DFT results

At the the study of adsorption in HSE06 (starting from r2SCAN's structures) level, Ti$_2$Cu$_3$LiO$_6$(100) surface (C2/m) (slab: large) shows an adsorption energy of CO by HSE06 of -0.25 eV.